First-principles data

InGaAs2 in P3m1, +0.75% biaxial strain in the (11-20) plane / PET-OMat-S+D3(BJ) (machine-learned potential) / lowest optical phonon frequency at Γ (imaginary shown as negative) 41.11 cm-1